Calculations on GaSb in No. 216 (in uniaxial strain normal to (111), lateral lattice held) with HSE06 on r2SCAN geometries (remark: not checked against measurements) yield an ideal uniaxial strength at zero transverse strain (estimated at the strain where the r2SCAN stress peaks) of 9.69 GPa.

Calculations on PtAl2 in No. 225 (fluorite-type structure, in uniaxial strain normal to (100), lateral lattice held) with r2SCAN meta-GGA (remark: not checked against measurements; in r2SCAN an instability sets in before the peak) yield a theoretical strength in uniaxial strain, taken at the first true-stress peak of 32.2 GPa, a nominal tensile strain at the stress maximum of 48 % and an ideal strength divided by the uniaxial-strain modulus of 0.169.